Compound & Symmetry & Case & Theory & Result \\
\hline
CSi9 & Cm & -1.2% axial strain in the [001] direction & GFN1-xTB (tight binding) & calculated smallest direct gap 0.354 eV \\
CdGeSi2O7 & C2 & - & revPBE & atomic volume 11.5 Å^3/atom \\